Calculated properties

* dissociation of adsorbed Al(CH<sub>3</sub>)<sub>3</sub>Cl into Al(CH<sub>3</sub>)<sub>3</sub>* and Cl* on Al-terminated NiAl(100): harmonic transition-state theory on r2SCAN+rVV10//rev-vdW-DF2 (remark: the same calculation in rev-vdW-DF2 missed its lab check on barriers) log10 of the backward rate constant in s⁻¹ (300 °C, per site at unit coverages) 9.7
* wurtzite gallium(III) nitride, Sn<sub>Ga</sub>–Mn<sub>Ga</sub> center, +1 charge state, S = 2, near-C1 symmetry: DD-PBE0 on HSE06 geometries net spin on all the Ga atoms 0.10 electrons, net spin on all the Mn atoms 3.76 electrons, net spin on all the N atoms 0.13 electrons, net spin on all the Sn atoms 0.01 electrons
* monoclinic HfO2(010) between TiN(001) electrodes with 7.5 more O per nm², N vacancy (4.4 Å into the electrode from the electrode's outer plane; nearest its centre are Ti at 2.2 Å, Ti at 2.2 Å and Ti at 2.3 Å) in a stack: PBEsol on r2SCAN geometries (remark: atoms' shifts narrowly missed their lab check; one small model of the interface) initial-state N 1s binding-energy shift caused by the defect (mean over 4 atoms 2.9 Å from the defect's centre, the higher in value of 2 sorts there) 0.07 eV, initial-state N 1s binding-energy shift caused by the defect (mean over 5 atoms 3.0 Å from the defect's centre) 0.07 eV
* polar-face nitrided SiO<sub>2</sub>/4H-SiC interface with a C adatom dangling bond over a second-layer C, backed by three Si, 0.5 Å into the amorphous SiO2 from interface 1, the Si face, (0001), of 4H-SiC against nitrided SiO2, total charge 0, reaction: C-H → bare C + H in a nearby bond: RPBE + transition-state theory with a kT/h prefactor (remark: one path at one site in one model; more than one step, with one saddle converged; a lower spin state wasn't relaxed; the same calculation in HSE06 missed its lab check) log10 of the zero-point-corrected forward rate per second (at 125 °C) -49.3, log10 of the zero-point-corrected forward rate per second (at 400 °C) -23.7
* amorphous SiO2 with 4.1 Si-CH3 per nm², one impact of a neutral 5 eV H atom, incident along the normal, aimed at a point 0.1 Å from the highest Si atom, on a line that passes 1.28 Å from H 1.7 Å above the top and 1.40 Å from C 0.8 Å above the top, slab at 0 K, depths below the host's highest atom, negative above it: r2SCAN molecular dynamics (remark: one trajectory, not a mean; a learned potential made the glass) kinetic energy of the projectile (at 0.3 fs) 5.01 eV, kinetic energy of the projectile (at 2.3 fs) 5.00 eV, kinetic energy of the projectile (at 4.4 fs) 4.95 eV, kinetic energy of the projectile (at 6.4 fs) 4.72 eV, kinetic energy of the projectile (at 8.5 fs) 4.19 eV, kinetic energy of the projectile (at 10.7 fs) 3.57 eV
* amorphous In-Ga-Zn-O (In:Ga:Zn = 1:1:2), Zn atom (neighbours O at 1.87, 1.99, 2.02 and 2.03 Å; nearest metal Zn at 2.95 Å; 4.84 Å from the defect) at an O vacancy with one H 3.1 Å away (charge 0; as H on metal; the missing O was bonded to 2 Ga and 1 Zn; the metals nearest to the vacant site are In at 1.9 Å, Zn at 2.2 Å, Ga at 2.7 Å, In at 3.0 Å and Ga at 3.1 Å): r2SCAN (remark: a learned potential made the glass; it may ionize in a larger cell; this form is never the stable one in HSE06) net s spin on the atom (in its PAW sphere) 0.004 electrons, net p spin on the atom (in its PAW sphere) 0.003 electrons, net d spin on the atom (in its PAW sphere) 0.003 electrons
* the gas-phase ion-pair formation e⁻ + Mg(NH2)(NHtBu) → Mg(NHtBu)⁺ (rearranged) + NH2⁻ + e⁻: CCSD(T)//ωB97X-D3(BJ) (remark: not checked against measurements) thermochemical threshold energy at 0 K 9.51 eV
* defect complex of an oxygen vacancy and an added nitrogen atom near the a-HfO<sub>2</sub>/a-SiO<sub>2</sub> heterointerface, at a depth of 2.0 Å in amorphous HfO<sub>2</sub> from interface 1: HSE06 (remark: one site in one model) net spin moment (charge state +2) 1 μB, length of the N atom's shortest bond, to O (charge state +2) 1.378 Å, intrinsic atomic orbital (IAO) charge of the N atom (charge state +2) -0.34 e, largest Hirshfeld spin of one atom, on N (charge state +2) 0.65 μB
* Ruddlesden-Popper Ca5Zr4O13, stress-free: r2SCAN+rVV10 (remark: not checked against measurements) energy relative to 4 perovskite CaZrO3 + 1 rock-salt CaO 290.4 meV per formula unit
* C<sub>2</sub>H<sub>2</sub>(ads) on bare monoclinic-phase ZrO<sub>2</sub>(-111), coverage 0.75 × 10¹⁴ cm⁻², molecular state: r2SCAN+rVV10 (remark: some Bader basins are ill defined) net Bader charge on the adsorbate -0.03 e
* OH-terminated α-Al<sub>2</sub>O<sub>3</sub>(0001) with a bridging-OH coverage of 15.3 per nm², reaction CoCp(CO)2 → Co(C5H5)(CO)* + CO (neutral ligand's displacement), 1.37 nm² slab cell: transition-state theory on r2SCAN+rVV10 (remark: not checked against measurements; a spin crossing wasn't calculated; a structure isn't fully relaxed; its electronic state is in doubt) log10 of the rate of crossing the barrier in s⁻¹ (from the gas at 1 Torr, per free site, 100 °C) -12.8, log10 of the rate of crossing the barrier in s⁻¹ (from the gas at 1 Torr, per free site, 200 °C) -9.9, log10 of the rate of crossing the barrier in s⁻¹ (from the gas at 1 Torr, per free site, 300 °C) -8.0, log10 of the rate of crossing the barrier in s⁻¹ (from the gas at 1 Torr, per free site, 400 °C) -6.6, log10 of the rate constant of crossing the barrier in s⁻¹ (from the adsorbed state, 100 °C) -10.2, log10 of the rate constant of crossing the barrier in s⁻¹ (from the adsorbed state, 200 °C) -5.1
* diamond-cubic germanium, Ag<sub>Ge</sub> center, at the measured lattice, charge -2, spin 1/2, about Cs symmetry, nucleus: Ge with 3 Ge at 2.41 to 2.45 Å and 1 Ag at 2.43 Å, 3.95 Å from the atom with the most spin, mean of 2 alike: DD-PBE0 on HSE06 geometries (remark: probably depends on the cell's size; sensitive to the k-mesh; the isotropic part lacks core polarization) isotropic ⁷³Ge hyperfine coupling a -17.3 MHz, axial ⁷³Ge hyperfine coupling b (A∥ = a + 2b) -2.42 MHz